Computed values

freestanding Hf₀.₅Zr₀.₅O₂ membrane with (1̄11) faces and 6 cation layers, derived from the monoclinic P21/c polymorph, alternate Hf and Zr planes, no passivation, 1 Mg for Hf and 1 V_O per 44 Å² of cell area, dopants in the innermost layers by r²SCAN on r²SCAN+rVV10 geometries (remark: not checked against measurements) → Mg solution energy with rocksalt MgO as source and monoclinic HfO₂ as sink 1.974 eV per Mg, absolute change on doping in the vacuum-level difference between the two faces 0.16 eV
free-standing α-Al₂O₃ in the corundum structure (R3̄c, (011̄2) slab, thickness = 8 cation layers), indices on the 4.8×4.8×13.0 Å cell, (2×2) cell, no passivation, 2 Mg_Al and 1 V_O per 97 Å² supercell, dopants at mid-slab by LDA on r²SCAN+rVV10 geometries (remark: not checked against measurements) → solution energy (taking up rock-salt MgO and giving off corundum) 1.574 eV per Mg, absolute change on doping in the vacuum-level difference between the two faces 0.26 eV